{"formula": "PbAs2S4", "sg": "R-3m, no. 166", "xc": "rVV10", "ΔHf [eV per atom]": -0.3}
{"formula": "AgZn3InS5", "sg": "P1", "xc": "DFT-PBEsol", "atomic volume [A^3/atom]": 21}
{"formula": "NaLi5Br2I4", "sg": "Cmmm, no. 65", "xc": "DFT-r2SCAN", "remark": "doubtful: the cell and its end members may not have kept one structure", "E_mix (ref. Na3BrI2 and Li3BrI2, both I4/mmm) [meV atom⁻¹]": 2.963}
{"formula": "YGe3", "sg": "Cmcm, no. 63", "case": "+1.6% biaxial strain parallel to (010)", "xc": "MACE-MPA-0 (machine-learned potential)", "lowest ω_opt(Γ) (< 0 if imaginary) [cm-1]": -45.95}
{"formula": "InGa5As6", "sg": "P31m, no. 157", "xc": "DFT-PBEsol", "G_VRH [GPa]": 38.83, "VRH Young's modulus [GPa]": 97.54, "single-crystal elastic constant C11 [GPa]": 123.6, "single-crystal elastic constant C12 [GPa]": 44.44, "single-crystal elastic constant C13 [GPa]": 29.80}
{"formula": "La2CuSi", "sg": "Pmmm", "case": "on the lattice of La2AgSi", "xc": "optB88-vdW", "density of states within about 0.2 eV of the Fermi energy [states/eV per atom]": 0.862, "average band velocity magnitude at EF [10⁵ m/s]": 3.126}
{"formula": "Mg2Be2SSe3", "sg": "P3m1, no. 156", "xc": "DFT-r2SCAN", "ΔHf [eV per atom]": -1.2}
{"formula": "CaCuSb", "sg": "P63/mmc, no. 194", "case": "in the CaCuAs lattice", "xc": "HISS", "lowest ω_opt(Γ) (< 0 if imaginary) [cm-1]": 26.27}